formula  system  theory  remark  direct multiphonon capture cross-section at 300 K (electron capture at charge 0) [cm²]
monoclinic hafnium oxide  Hf vacancy, total spin moment of 0 μB in the 0 charge state and 1 μB in the -1 charge state  HISS + one-dimensional multiphonon theory with HSE06 coupling  a lower electronic state was found; the carrier changes its orbital on the way; one vibration describes it poorly; from an extrapolated curve; such values missed their lab check badly, and real capture can be far faster  7.4e-18